[DFT (r2SCAN)] CdZn3SeS3 in R3m, (10-11) surface: surface energy per unit area = 0.64 J/m^2
[DFT (LDA)] O3-NaTiO2, (10-14) face: surface energy per unit area = 0.84 J/m^2
[DFT (r2SCAN)] orthorhombic ScMn2Fe4In2Sn4 in Cmmm, (001) face: surface energy per unit area = 1.14 J/m^2
[DFT (r2SCAN)] Sc4NbC4 in C2/m, (11-2) surface: surface energy per unit area = 1.30 J/m^2
[DFT (r2SCAN)] tetragonal Na14Tl in P42/mnm, (221) face: surface energy per unit area = 0.25 J/m^2
[r2SCAN+U] triclinic Ca7NdAl4Ta4O24 in P1, (010) face (remark: may be polar): surface energy per unit area = 1.36 J/m^2
[DFT (r2SCAN)] hexagonal HfSe in P-6m2, (20-21) face: surface energy per unit area = 1.61 J/m^2
[r2SCAN+rVV10] monoclinic (COS)(CO2)7 in P21, (101) face: surface energy per unit area = 0.13 J/m^2